Calculated properties

Task: estimate the r2SCAN meta-GGA result for BiY₂NaS₂ (01-11) in P-3m1.
Answer: surface energy σ 0.60 J/m²

Task: estimate the r2SCAN meta-GGA result for Ta₃ZrN₆ in P2₁/m.
Answer: modulus of elasticity in shear 150 GPa and modulus of elasticity 386 GPa

Q: What does r2SCAN meta-GGA give for the (21-31) surface of Ca4Ga6O12(O2) in R3m?
A: The surface energy σ is 1.13 J/m².

Q: What does r2SCAN meta-GGA give for IrBH in Pmmm?
A: The volume per atom is 10.3 Å3/atom.

Task: estimate the HSE06 with spin-orbit coupling result for 2H-TaLiS₂.
Answer: calculated bandgap energy 1.24 eV

Q: What does r2SCAN+rVV10 give for Co₃MgYCaNaSi₃ in P4/nmm?
A: The ρ is 3.93 g/cc, the ΔE vs. competing phases is 32 meV/atom, the cohesion energy is 4.41 eV per atom and the total DOS at the Fermi energy is 0.46 per eV per atom.

Task: estimate the r2SCAN meta-GGA result for Lu₈Ca₃SrO₁₆ in P-4m2.
Answer: volume per atom 15.2 Å3/atom

Task: estimate the r2SCAN+rVV10 result for WTiCS₂ in P3m1.
Answer: E_f -0.97 eV per atom

Q: What does r2SCAN meta-GGA give for the (112) surface of LaCo3Ga4 in P4/mmm?
A: The electron work function is 4.02 eV.

Q: What does r2SCAN meta-GGA give for IrSiAsP (001) in P2₁/c?
A: The surface energy σ is 1.33 J/m².

Task: estimate the r2SCAN meta-GGA result for VBiPb₂O₆ (310) in Cmc2₁ (remark: perhaps lowered by a distortion).
Answer: surface energy σ 0.27 J/m²

Q: What does r2SCAN meta-GGA give for Li5Ta6Se12 in P-31m?
A: The compression modulus is 68 GPa.